Simulation summary

At the DFT-r2SCAN level, a neutral N interstitial in Pt in Fm-3m (27-atom cell) shows a density of states within about 0.4 eV of the Fermi energy of 1.165 states/eV per atom.
At the DFT-r2SCAN level, the vanadium cobalt nickel silicide V2CoNiSi2 in P-4m2, No. 115 (remark: doubtful) shows a density of states within about 0.4 eV of the Fermi energy of 0.529 states/eV per atom and a spin polarization ratio near the Fermi energy of 78.14 %.
At the DFT-PBEsol level, neutral V_Zr (site 1 of 2) in zirconium niobium nitride Zr3NbN4 in Cmmm, No. 65 (32-site supercell) shows a density of states within about 0.4 eV of the Fermi energy of 0.289 states/eV per atom.
At the DFT (LDA) level, C_N (site 2 of 3) in Ga4Al2N3P3 in Cm, No. 8 (dopant: C, 11.1%) (remark: doubtful) shows a density of states within about 0.4 eV of the Fermi energy of 0.088 states/eV per atom.
At the r2SCAN+SOC level, Nb_Zr in ordered Hf0.75Zr0.25 in Pmm2, No. 25 (dopant: Nb, 25%) shows a density of states within about 0.4 eV of the Fermi energy of 0.909 states/eV per atom.
At the DFT-PBE level, B_C (site 2 of 2) in ζ-Nb4C3 (1 of 12 replaced) shows a density of states within about 0.4 eV of the Fermi energy of 0.389 states/eV per atom.
According to PBE+D3(BJ), Bi_W (site 2 of 2) in tantalum niobium tungsten sulfide TaNbW2S8 in Pmm2, No. 25 (1 of 4 replaced) has a density of states within about 0.4 eV of the Fermi energy of 0.365 states/eV per atom.
At the revTPSS level, Cd_In in epsilon-Au3In (dopant: Cd, 12.5%) shows a density of states within about 0.4 eV of the Fermi energy of 0.297 states/eV per atom.
According to DFT-PBEsol, neutral Si_Ni in cobalt nickel silicide CoNi2Si6 in P-3m1, No. 164 (36-site supercell) has a density of states within about 0.4 eV of the Fermi energy of 0.262 states/eV per atom.
At the DFT-PBEsol level, neutral V_Ti (site 3 of 3) in a sheet of ZrTi3Te4P2 (20-site supercell) shows a density of states within about 0.4 eV of the Fermi energy of 0.532 states/eV per atom.
At the DFT-PBEsol level, the cobalt palladium silicide CoPd3Si8 in Pmmm, No. 47 shows a density of states within about 0.4 eV of the Fermi energy of 0.259 states/eV per atom.
At the DFT-PBEsol level, F_O (next to 1 Mg and 3 Mo) in majindeite (Mg2Mo3O8) (1 of 16 replaced) (remark: doubtful: the cells may differ in a second way, such as a distortion that only some of them made, so their differences needn't come from the stated change) shows a density of states within about 0.4 eV of the Fermi energy of 0.183 states/eV per atom.